With r2SCAN+rVV10//rev-vdW-DF2, we obtain for F* on Ir(111) with 23.3 pre-adsorbed B* per nm² (periodic surface cell of 1.03 square nanometres) (remark: the same calculation in rev-vdW-DF2 missed its lab check on clean surfaces; the search may have missed a lower arrangement of the layer) an adsorption energy E_ads (negative = bound) of -5.36 eV and an adsorption energy difference from the bare surface (positive if weaker) of -1.84 eV.
With RPBE//rev-vdW-DF2, we obtain for NH3 on Ru(0001) with 2.9 preadsorbed PF3 per nm² (periodic surface cell of 1.02 square nanometres) (remark: the same calculation in rev-vdW-DF2 missed its lab check on clean surfaces) an adsorption energy E_ads (negative = bound) of -0.80 eV and an adsorption energy difference from the bare surface (positive if weaker) of -0.16 eV.